Computed values

## Ta(NtBu)(NEt2)3 adsorbed on Si(111), with one CH3 on each top Si atom, undissociated, 0.65 molecules/nm²
rev-vdW-DF2//r²SCAN+rVV10 results
remark: not checked against measurements
adsorption energy (negative if bound): -0.74 eV

## ZnInGaO4 (space group R3m), B on In's site, ordered model, charge +3, 1 unpaired electron, B relaxed off the site, no free-carrier scattering, 1e20 defects/cm³, averaged over directions
HSE06 (partly with r²SCAN force constants) + T-matrix and Boltzmann transport results
remark: the same calculation in r2SCAN missed its lab check on dopants that give free carriers; the defect's scattering is probably a little low; leaves out scattering by the defect's spin or reorientation; the real, disordered material conducts heat much less well; probably a little high, from the phonon mesh
reduction of the lattice thermal conductivity at 300 K: 36 %
added thermal resistivity at 300 K: 23 m K/kW

## single Ti atom adsorbed on clean RuAl(110)
RPBE results
remark: the same calculation in r2SCAN+rVV10 missed its lab check on metal adatoms
adsorption energy from the free atom (negative if bound): -5.366 eV

## substrate-free ZrO2 film 6 cation layers thick, cut parallel to the (100) plane of the non-polar Pbcn crystal, indexed with a = 5.0 Å, b = 5.6 Å, c = 5.2 Å, 1 × (O → 2 F) per 29 Å² surface cell on each side
r²SCAN on r²SCAN+rVV10 geometries results
remark: not checked against measurements; the Pbcn crystal isn't quite a minimum
surface energy (mean of both faces, relative to the crystal and free HF and H2O at 0 K): 0.36 J/m²
energy relative to the bulk monoclinic (P21/c) phase and free HF and H2O at 0 K: 235.8 meV per cation
magnitude of the difference between its faces' vacuum levels: 0.02 eV

## low quartz (SiO2), interstitial potassium, charge 0, spin 1/2, about C1 symmetry, nucleus: O with 2 Si at 1.59 to 1.72 Å and 1 K at 2.46 Å, 1.72 Å from the atom with the most spin
DD-PBE0 on HSE06 geometries results
remark: this charge is never the stable one
isotropic ¹⁷O hyperfine coupling a: -23.2 MHz
axial ¹⁷O hyperfine coupling b (A∥ = a + 2b): -2.60 MHz
quadrupole coupling eQVzz/h of ¹⁷O: -5.97 MHz
net spin on the atom (in its Voronoi cell): 0.020 electrons

## wurtzite GaN (space group P63mc), Fe on Ga's site next to Si on Ga's site, charge +1, spin 5/2, about C1 symmetry, nucleus: N with 3 Ga at 1.94 to 1.96 Å and 1 Fe at 1.96 Å, 1.96 Å from the atom with the most spin
DFT-HSE06 results
isotropic ¹⁴N hyperfine coupling a: 5.18 MHz
axial ¹⁴N hyperfine coupling b (A∥ = a + 2b): 1.01 MHz
quadrupole coupling eQVzz/h of ¹⁴N: -0.73 MHz
field-gradient asymmetry η: 0.19
net spin on the atom (in its Voronoi cell): 0.174 electrons
net s spin on the atom (in its PAW sphere): 0.010 electrons

## tetragonal SrTiO3 (space group I4/mcm), substitutional palladium impurity at the titanium site, q = -2, S = 1, ~Ci
PBEsol on HSE06 geometries results
remark: some of the distortion may be the host's own
net spin on all the O atoms: 0.61 electrons
net spin on all the Pd atoms: 1.19 electrons
net spin on all the Sr atoms: -0.01 electrons
net spin on all the Ti atoms: 0.21 electrons

## zinc-blende BN, interstitial vanadium, minimum-energy geometry along the jump path
DFT-r2SCAN results
remark: a rival form or path lies close; not checked against measurements
lowest principal value of the elastic dipole (positive if it expands the crystal) (charge +2, Fermi level at the valence band top): 31.8 eV
middle principal value of the elastic dipole (positive if it expands the crystal) (charge +2, Fermi level at the valence band top): 54.3 eV
highest principal value of the elastic dipole (positive if it expands the crystal) (charge +2, Fermi level at the valence band top): 54.3 eV

## an O vacancy near the interface of Al2O3 on Al0.25Ga0.75N(0001), 1.7 Å into the amorphous Al2O3 from interface 2, the N face, (000-1), of Al0.25Ga0.75N against Al2O3, total charge +1, reaction: H in the O vacancy → the vacancy + H on a nearby anion
DFT-r2SCAN results
remark: one path at one site in one model; a higher saddle may be missing; the products have a lower arrangement; not checked against measurements
reverse barrier: 0.75 eV

## bare Pt(111), ordered monolayer of the phosphonic acid C4H11O3P (R-PO(OH)2 → RPO3* + H2, R = butyl), 5 molecules per nm², 1 per cell
optB88-vdW on rev-vdW-DF2 geometries results
remark: this kind of calculation missed its lab check; such changes were mostly too negative; noisy by about 0.05 eV
change in work function on coating: -1.70 eV

## sixfold-coordinated site on GaF3(01-12), reaction GaBr* + F* + HBr(g) → GaBr2* + HF(g) at a top Ga atom (originally bonded to 6 F), 2.01 nm² surface cell
r²SCAN+rVV10 results
remark: not checked against measurements; a state may be metastable
reaction energy of the ligand's uptake: -0.01 eV

## a-In-Zn-O (cation ratio In:Zn = 1:2), O atom (of a hydroxyl; neighbours Zn at 2.05 Å (which has 4 O), Zn at 2.23 Å (4 O), In at 2.29 Å (6 O), Zn at 2.44 Å (5 O); H at 0.972 Å; 0.97 Å from the defect) at interstitial H (charge +1; as a hydroxyl; nearest metals Zn at 2.4 Å, Zn at 2.6 Å, Zn at 2.6 Å, In at 2.7 Å and Zn at 2.8 Å), broadening width 1 eV, energies corrected to reproduce the experimental peak in ZnO
r²SCAN with a full core hole results
remark: not checked against measurements; a learned potential made the glass
peak cross-section of the O K-edge absorption (1st of 2 peaks): 1.37 Mb
peak cross-section of the O K-edge absorption (2nd of 2 peaks): 0.45 Mb

## Mg and Zr co-doped wurtzite AlN (16.7% and 16.7% of cation sites, respectively), (0001) layer, -1% biaxial strain, one quasi-random Al32Mg8Zr8N48 structure, lowest polarization-inversion path found with no constraint on the path, 48 formula units
HSE06 on r²SCAN+rVV10 geometries results
theoretical band gap (at the transition state): 3.01 eV

## Si0.5Ge0.5(100)-p(2×2) buckled dimers + 9.8 Br/nm² (adsorbed on the bare surface), reaction HBr(g) → Br(surface) + 1/2 H2(g), 1.23 nm² surface cell
rev-vdW-DF2//r²SCAN+rVV10 results
remark: r2SCAN+rVV10 missed its lab check on metals; a rebuilt layer, which a real surface needn't reach; one random arrangement of the alloy
mean reaction energy (from zero up to this coverage): -1.18 eV

## Pd(111) surface carrying 1.3 adsorbed chlorine atoms per nm², with no termination before adsorption, 0.79 nm² surface cell
RPBE//r²SCAN+rVV10 results
remark: its electronic state is in doubt; r2SCAN+rVV10 missed its lab check on level shifts; r2SCAN+rVV10's magnetism here may be an artefact
work function: 5.12 eV
change in work function from the unmodified surface: 0.10 eV

## amorphous mixed oxide of indium, gallium and zinc in the atomic proportions 5:1:3, O atom (bonded to 2 In and 2 Zn; to 3 In and 2 Zn without the defect; 2.63 Å from the defect) at an O vacancy holding one H (charge -1; as H on metal; the missing O was bonded to 3 In and 1 Zn; nearest metals In at 2.0 Å, In at 2.0 Å, Zn at 2.3 Å, In at 2.5 Å and In at 3.7 Å)
HSE06 on r²SCAN geometries results
remark: such values missed their lab check; a learned potential made the glass; it may ionize in a larger cell; metals trap two of the electrons, and in HSE06 such forms are almost never as stable as charge +1
quadrupole coupling C_Q of ¹⁷O: -1.66 MHz

## a-In-Zn-O (cation ratio In:Zn = 2:1), Zn atom (neighbours O at 1.90, 1.90 and 1.96 Å; nearest metal Zn at 2.95 Å; 2.38 Å from the defect) at an O vacancy (charge +2; the missing O was bonded to 2 In and 1 Zn; nearest metals In at 2.1 Å, Zn at 2.4 Å, In at 3.0 Å, Zn at 3.0 Å and In at 3.2 Å)
DFT-r2SCAN results
remark: such values missed their lab check; a learned potential made the glass; includes a lasting rearrangement of the glass
quadrupole coupling C_Q of ⁶⁷Zn: 47.4 MHz
field-gradient asymmetry η: 0.52

## a single Ru adatom at a B step (with a triangular microfacet) of Re(0001)
r²SCAN+rVV10 results
energy at the step's foot relative to the terrace: -0.730 eV

## bare TiN(100), ordered monolayer of the phosphonic acid C11H25O4P (R-PO(OH)2 → RPO3H* + ½ H2, R = 11-hydroxyundecyl), 3.2 molecules per nm², 2 per cell
rev-vdW-DF2 results
remark: this kind of calculation missed its lab check; such tilts were far too large
mean tilt of the tails from the surface normal: 56.5 degrees

## Ru2Al3 (space group I4/mmm), free-standing (001) nanofilm (thickness 0.71 nm), 5 atomic layers, Al termination top and bottom, bulk-truncated d12(Al–Ru) = 1.26 Å
PBEsol on rescaled r²SCAN geometries results
density of states at the Fermi level: 0.180 states/(eV atom)

## junction of amorphous HfO2 and amorphous SiO2 between TiN(001) slabs with its oxygen content raised by 1.7 atoms per square nanometer, Si atom (bonded to 3 O at 1.64 to 1.65 Å and 1 N at 1.67 Å; bonded to the added N; 3.6 Å into the amorphous SiO2 from the electrode's outer plane) at N on O's site (2.1 Å into the amorphous SiO2 from the electrode's outer plane) in a stack
r²SCAN ΔSCF results
remark: atoms' shifts narrowly missed their lab check; one small model of the interface; the stack has a lower, rebuilt form; the oxide's binding energies are probably too high
core-level Si 2p binding energy (from the Fermi level, calibrated to one measured line): 102.02 eV

## alpha-Al2O3, defect pair of a substitutional calcium impurity at the aluminum site and a substitutional carbon impurity at the aluminum site, charge -1, spin 1/2, about C1 symmetry, nucleus: Al with 6 O at 1.83 to 1.97 Å, 2.7 Å from the atom with the most spin
PBEsol on HSE06 geometries results
remark: the isotropic part lacks core polarization
isotropic ²⁷Al hyperfine coupling a: 40.0 MHz
axial ²⁷Al hyperfine coupling b (A∥ = a + 2b): 2.46 MHz

## bare Co(0001) surface, ordered monolayer of the phosphonic acid C11H26NO3P (R-PO(OH)2 → RPO3H* + ½ H2, R = 11-aminoundecyl), coverage 3.17 molecules nm⁻², 1 per surface cell
optB88-vdW on rev-vdW-DF2 geometries results
remark: this kind of calculation missed its lab check; such changes were mostly too negative; noisy by about 0.05 eV
change in work function on coating: -1.56 eV

## TiC (space group Fm-3m), O at a vacancy trap on the Ti sublattice, O with 5 Ti and 2 C neighbors, host C shifted to off-lattice positions
RPBE on rescaled r²SCAN geometries results
remark: not checked against measurements; the lone vacancy reconstructs, with host C displaced off the lattice sites
binding energy of interstitial O to the vacancy (positive if they attract, without zero-point energy): 3.37 eV
binding energy of interstitial O to the vacancy (positive if they attract, with zero-point energy from r2SCAN): 3.37 eV